Calculated properties

| Crystal | Symmetry | System | Theory | Remark | Result |
|---|---|---|---|---|---|
| ordered Mg0.4Hg0.6Se0.6Te0.4 | R3m, no. 160 | - | HSE06 | - | atomic volume 31 Å3/atom |
| FrScO2 | I-42d | - | HSE06 | - | enthalpy of formation -2.7 eV atom⁻¹ |
| Fr2I2K2O | I4/mmm, no. 139 | - | GGA-PBEsol | doubtful | directional harmonic mean hole mass ⟨1/m_h*⟩⁻¹ 1.785 m_0 |
| Mo3NbTa2 | Amm2, no. 38 | - | PET-OMAD-S (machine-learned potential) | - | atomic volume 16 Å3/atom |
| YZr2Rh3 | P4/mmm | - | LDA | - | enthalpy of formation -0.8 eV atom⁻¹ |
| Ga3Ge3SSb3Se2 | P31m, no. 157 | - | r2SCAN+D3(BJ)-ATM | - | atomic volume 27 Å3/atom |
| Na2SScSe3Y | Pm, no. 6 | - | GGA-PBEsol | - | enthalpy of formation -1.7 eV atom⁻¹ |
| Rb4TeSe | P4/mmm | - | HSE06 | - | theoretical bandgap energy 2.6 eV |
| AsNb | R3m, no. 160 | - | OFR2 | - | density of electronic states g(E) within roughly 0.2 eV on either side of the Fermi level 0.569 states/eV per atom; average band velocity magnitude at E_F 3.098 10⁵ m/s |
| CaCdTe4Zn2 | R3m, no. 160 | - | HSE06 | - | theoretical lowest direct bandgap 1.675 eV |
| L12 AgPt3 | Pm-3m, no. 221 | [110] axis strained uniaxially by -1% | r²SCAN | doubtful | density of electronic states g(E) within roughly 0.2 eV on either side of the Fermi level 0.878 states/eV per atom |
| ordered Sc0.25In0.75N | P-43m, no. 215 | - | HISS | without LO-TO splitting | top zone-centre optical mode 652 cm^-1 |